Computed values

Task: estimate the HSE06 result for a substitutional cadmium impurity at the silicon site in β-Si$_3$N$_4$ [P6$_3$/m, #176].
Answer: d$_{NN}$(Cd–N) at q = +1 2.03 Å, Cd dopant offset from the lattice site at q = +1 0.09 Å, d$_{NN}$(Cd–N) at q = 0 2.03 Å and Cd dopant offset from the lattice site at q = 0 0.12 Å

Q: What does r2SCAN give for a substitutional cadmium impurity at the yttrium site in monoclinic YAl$_3$N$_4$ [Cm, #8] (atomically ordered alloy) (remark: this charge state isn't settled)?
A: The d$_{NN}$(Cd–N) at q = +3 is 2.10 Å, the Cd dopant offset from the lattice site at q = +3 is 0.38 Å, the d$_{NN}$(Cd–N) at q = +2 is 2.05 Å, the Cd dopant offset from the lattice site at q = +2 is 0.60 Å, the d$_{NN}$(Cd–N) at q = 0 is 2.15 Å and the Cd dopant offset from the lattice site at q = 0 is 0.15 Å.